First-principles data

trigonal Fe8Hf2TaZr (#156) / r²SCAN with spin-orbit coupling in second variation / orbital contribution μ_L to the moment of the most magnetic atom in r²SCAN: 0.057 μ_B
hexagonal Fe3OsZr2 (#194) / r²SCAN with spin-orbit coupling in second variation / orbital contribution μ_L to the moment of the most magnetic atom in r²SCAN: 0.049 μ_B